Simulation summary

We ran r2SCAN-D4//ωB97X-D3(BJ) on the pre-reaction complex of the gas-phase reaction Al(CH3)3 + SiCl(OSiH3)3 → Al(CH3)2Cl + Si(CH3)(OSiH3)3 (singlet; second reactant: a molecular model of a chloride; surface modeled: silica) (remark: not checked against measurements) and found that its relative enthalpy at 298 K (vs. separated reactants) is -49.0 kJ/mol.

We ran r2SCAN-D4//ωB97X-D3(BJ) on the reactant complex of the gas-phase reaction MoCl5 + cyclo[NHSiH2NHSiH2] → Mo(cyclo[NSiH2NHSiH2])Cl4 + HCl (doublet; second reactant: a molecular model of a silazane ring of two Si; surface modeled: silicon nitride) (remark: not checked against measurements; a structure keeps a stray imaginary mode) and found that its relative enthalpy at 298 K (vs. separated reactants) is -82.7 kJ/mol.

We ran PW6B95-D3(BJ)//ωB97X-D3(BJ) on the product complex of the gas-phase abstraction Pt(CH3)2(cod) + OH → Pt(CH2)(CH3)(cod) + H2O (doublet; cod: 1,5-cyclooctadiene) (remark: not checked against measurements) and found that its relative enthalpy at 298 K (vs. separated reactants) is -108.6 kJ/mol.

When the reactant complex of the gas-phase abstraction In(CH3)3 + H → In(CH2)(CH3)2 + H2 (doublet) is calculated with PBE0-D3(BJ)//ωB97X-D3(BJ) (remark: not checked against measurements), the relative enthalpy at 298 K (vs. separated reactants) is -48.3 kJ/mol.